Crystal & Space group & Method & Mixing enthalpy with respect to R3 Li2VBiO6 and R3 Na2VBiO6 [meV atom⁻¹] \\
\hline
NaLiVBiO6 & R3 & PBEsol & 1.993 \\